Calculated properties

* LuAgCd2Te4 (I-42m), temperature: 300, bands: hse06, carriers: electrons, doping: 19: perturbation theory (r2SCAN) ε$_∞$ used in AMSET 6.9
* CsBi$_4$F$_{13}$ (I-4, No. 82): r²SCAN formation energy ΔE$_{cp}$ relative to the most competing phases 12 meV per atom
* ThTc$_3$C (Pm-3m, No. 221): PBEsol cell volume per atom 15 Å³/atom
* KAs$_3$O$_4$Cl$_2$ (P1, No. 1): r2SCAN+rVV10 ΔE$_f$ -1.4 eV atom⁻¹
* CuAt (F-43m, No. 216): r2SCAN+rVV10 net magnetization 0.0 Bohr magnetons per atom
* NaMgAs (P6$_3$mc, No. 186): r2SCAN+rVV10 minimum optical phonon frequency at q = 0 108 cm-1, maximum vibrational wavenumber 308 cm-1
* K2NiH6 (Fm-3m): r2SCAN+rVV10 max. Brillouin FOM (n⁷p²/ρv) 130.4 10⁻⁹ m² s/kg, dn_avg/dP 19.88 10⁻³ per GPa, largest stress-optical coefficient 7.9 per TPa, maximum acousto-optic figure of merit M$_2$ for longitudinal waves 7.08 10⁻¹⁵ s³/kg
* Sc$_2$GeB$_2$ (Cmmm, No. 65): PBEsol with the coupling to phonons linear specific heat coefficient 8.44 mJ/(mol K²)
* Ta$_2$Re (P-3m1, No. 164): r²SCAN spin polarization of the current (negative for minority spin) 0.0 %, lowest plasma frequency ω$_p$ along any direction 6.47 eV, intraband plasma frequency maximised over crystal directions 6.54 eV, average ρλ product 9.1 10⁻¹⁶ Ω m², product of bulk resistivity and mean free path along the most favourable axis 9.0 10⁻¹⁶ Ω m², resistivity scaling figure of merit ρ$_0$ × λ (worst axis) 9.3 10⁻¹⁶ Ω m²
* Li$_3$Cu$_2$SbO$_6$ (C2/m, No. 12): r²SCAN cell volume per atom 10 Å³/atom
* GeF$_3$ (P-1, No. 2): r²SCAN K$_0$ 24 GPa
* NaCaCu$_2$Sb$_4$ (P4mm, No. 99): PBEsol cell volume per atom 23 Å³/atom